Compound & Symmetry & Theory & Remark & Result \\
\hline
tetragonal Zn2Ca2OSe2F2 & I4/mmm, tetragonal & PBEsol & doubtful & hole effective mass m_h* harmonically averaged over directions 6.094 m0 \\
orthorhombic Cu2Na4PSb & Amm2, orthorhombic & PBEsol & - & hole effective mass m_h* harmonically averaged over directions 0.473 m0; G_VRH 17.36 GPa; E_Hill 43.97 GPa; Poisson's ratio (Hill) 0.266; polycrystalline longitudinal sound velocity 3.904 km/s \\
AgCN & P6mm & r²SCAN & - & hole effective mass m_h* harmonically averaged over directions 1.387 m0 \\
tetragonal Al2GaIn2Sb5 & I-4m2, tetragonal & OFR2 & - & hole effective mass m_h* harmonically averaged over directions 0.099 m0 \\